## Zr3Fe2Au, (101) film, about 9 Å thick (on the ordered crystal's own axes), with Ru for the outermost Fe
r²SCAN results
remark: doubtful
work function Φ: 3.74 eV

## Au3Cu (Pmmm), (110) surface, 8.1 Å film
vdW-DF-cx results
work function Φ: 5.00 eV

## zirconium chloronitride, O replacing N (ON) in a sheet, 1 in 8
r²SCAN results
remark: doubtful
work function Φ: 4.05 eV

## VFeGa, (110) film, about 10 Å thick, with Zn for the outermost Ga
r²SCAN results
remark: doubtful
work function Φ: 4.82 eV

## ZrNi4P2 (P42/mnm, No. 136), (001) facet, 8.9 Å film
GGA-PBEsol results
work function Φ: 4.57 eV

## Sr2PtIn6 (P-3m1, No. 164), (10-10) facet, 11.2 Å film
r2SCAN+SOC results
work function Φ: 3.08 eV

## FeCoPt2 (Pmmm, No. 47), (110) facet, 8.7 Å film
GGA-PBEsol results
work function Φ: 5.25 eV

## Sr2MgZnBi4 (I-4m2), (100) surface, 11.4 Å film
HISS results
work function Φ: 3.98 eV

## TaMo3 (Fm-3m, No. 225), (110) facet, 8.9 Å film
HSE results
work function Φ: 4.62 eV

## Sc5Se4S (Immm), (010) surface, 5.3 Å film
GGA-PBEsol results
work function Φ: 3.42 eV

## Hf3Zr2N4 (C2/m, No. 12), (110) facet, 12.1 Å film
r²SCAN results
work function Φ: 3.51 eV

## Fe4PtNi (Pmmm, No. 47), (110) facet, 6.2 Å film
HSE12s results
work function Φ: 4.58 eV

## Sc3RuAg2 (P4/mmm, No. 123), (110) facet, 6.9 Å film
GGA-PBEsol results
work function Φ: 3.77 eV

## TiIr3 (P63/mmc, No. 194), (10-11) facet, 9.6 Å film
SG4 results
work function Φ: 4.65 eV

## HfFeB4 (Cmmm, No. 65), (010) facet, 9.0 Å film
GGA-PBEsol results
work function Φ: 4.72 eV

## ScZr2P (Cmcm, No. 63), (001) facet, 12.5 Å film
HSE results
work function Φ: 3.27 eV

## WAg (Cmme, No. 67), (100) facet, 9.4 Å film
r2SCAN+SOC results
work function Φ: 4.03 eV

## V5Mo4Rh (P4/mmm), (110) surface, 8.6 Å film
HSE results
work function Φ: 4.69 eV

## CoNiCu3 (I4mm, No. 107), (110) facet, 5.3 Å film
HSE results
remark: doubtful: the cells may be in different spin or electronic states, so their differences needn't come from the stated change
work function Φ: 4.32 eV

## Ca5Zn4Ge (P4/mmm), (110) surface, 10.1 Å film
GGA-PBEsol results
work function Φ: 3.14 eV

## LuAlSi (Cmcm, No. 63), (100) facet, 7.9 Å film
HISS+SOC results
work function Φ: 3.80 eV

## ScCrAs2 (R-3m, No. 166), (11-20) facet, 3.8 Å film
GGA-PBEsol results
work function Φ: 4.26 eV

## Pt3TeS4Se, I replacing S (IS) (site 1 of 2) in a sheet, 1 in 16
r2SCAN+SOC results
remark: doubtful
work function Φ: 4.31 eV

## Ti3W2Zn (P4/mmm, No. 123), (110) facet, 9.0 Å film
r²SCAN results
work function Φ: 4.72 eV

## TaNiGe (Pnma, No. 62), (100) facet, 9.3 Å film
GGA-PBEsol results
work function Φ: 4.85 eV

## Pd3Ag4 (Immm, No. 71), (100) facet, 4.2 Å film
r²SCAN results
work function Φ: 4.38 eV

## CaAg2ZnF8 (C2/m), (010) surface, 3.4 Å film
r2SCAN+D3(BJ) results
work function Φ: 7.76 eV

## Rh2Pt (I4/mmm, No. 139), (100) facet, 4.1 Å film
r²SCAN results
work function Φ: 4.69 eV

## Zr2ZnN (R-3m, No. 166), (11-20) facet, 9.8 Å film
r²SCAN results
work function Φ: 3.22 eV

## Sr3InAlSi2 (Imm2, No. 44), (010) facet, 4.8 Å film
r²SCAN results
work function Φ: 2.49 eV

## Zr4NiCu (P4/mcc), (101) surface, 8.0 Å film
r²SCAN results
work function Φ: 3.52 eV

## WMo2Co2 (I4mm, No. 107), (110) facet, 8.8 Å film
mBEEF results
remark: doubtful
work function Φ: 4.90 eV